DFT results

- Ni2VPO7 (No. 8), spin-parallel state: HSE06 net magnetic moment μ 0.36 μB/atom
- beta-As2Te3 (No. 166), uniaxially strained by +0.8% along [0001]: HSE06+D3 computed direct band gap 0.465 eV; vs observed: unstrained As2Te3 (monoclinic, C2/m): band gap = 1.0 eV (0 K)
- Y2AuMg (No. 225), under biaxial strain of -2% in the (111) plane: SCAN near-Fermi-level density of states (DOS, window half-width ≈ 0.2 eV) 0.659 states/eV per atom, Fermi velocity averaged over the Fermi surface 4.244 10⁵ m/s
- Ba2AsVN4 (No. 99), in the Ba2PVN4 lattice: SCAN near-Fermi-level density of states (DOS, window half-width ≈ 0.2 eV) 0.182 states/eV per atom
- Pd3Cu7 (C2/m), -2.4% uniaxial strain along [001]: r2SCAN volume 12.5 Å3/atom
- NbW4Co5 (No. 123): PET-OMat-S (machine-learned potential) (remark: without LO-TO splitting) maximum zone-center phonon frequency (no LO-TO splitting) 223 cm^-1
- HfZrSi2O8 (No. 89): PET-OMat-S (machine-learned potential) volume 9.9 Å3/atom
- Co7Ni5 (No. 25), uniaxial ε_[001] = +3%, ε⊥ = 0: HSE06 (remark: doubtful: the cell isn't fully relaxed) near-Fermi-level density of states (DOS, window half-width ≈ 0.4 eV) 0.315 states/eV per atom, spin polarization P close to the Fermi level -29.87 %, largest atomic spin magnetic moment 2.267 μ_B, strain energy -21.00 meV atom⁻¹, uniaxial stress σ (positive in tension) 2.950 GPa
- LaPdCuZn (No. 160), under biaxial strain of -1.5% in the (0001) plane: PBEsol volume 19.1 Å3/atom
- C6H14N2Te10 (No. 2): r2SCAN+D3(BJ) B0 13 GPa
- Sn6S2PoTe3 (No. 12): PET-MAD-S 1.6 (machine-learned potential) volume 30.7 Å3/atom
- Si2Ge3C (No. 8): r2SCAN near-Fermi-level density of states (DOS, window half-width ≈ 0.2 eV) 0.064 states/eV per atom